Simulation summary

Crystal, Case, Functional, Remark, Migration barrier of the pair of substitutional Al and a vacancy on Ru sites (along [2-1-10]) [eV], Migration barrier of the pair of substitutional Al and a vacancy on Ru sites (along [01-10]) [eV]
Al diffusion along the coincidence interface of Ru(0001) with N-terminated TiN(111), "coincidence-site match of 16:13 surface cells, θ = 13.9°, TiN strain 0.3%, 0.3%", PBEsol, the same calculation in r2SCAN missed its lab check; an idealized interface, 2.64, 2.64